compound & system & functional & remark & energy relative to the bulk rutile (P42/mnm) phase and free HF and H2O at 0 K [meV per cation] & total energy of the uncleaved crystal relative to that of bulk rutile (space group P42/mnm) [meV per cation] \\
\hline
substrate-free ultrathin film of anatase-type TiO2 (parent space group I41/amd, (100) orientation, 8 cation layers) & 2×1 cell, with 4 × (O replaced by 2 F) on each face per 72 Å² cell & r2SCAN on r2SCAN+rVV10 geometries & not checked against measurements; these methods wrongly put other TiO2 phases below rutile & -216.7 & -42.5 \\